Calculated properties

Calculations on NiTiN2 [R-3m] with r2SCAN yield a net moment of 0.00 μB per atom.
With HSE06, we obtain for RbKC2 [Pnma] a calculated least direct gap of 5.06 eV.
Calculations on GdRe4Si2 [P42/mnm] with r2SCAN (remark: the magnetic order is undecided) yield a net moment of 0.00 μB per atom.
With r2SCAN+rVV10, we obtain for PbTa2S2 [P-3m1] an energy of formation of -0.74 eV per atom.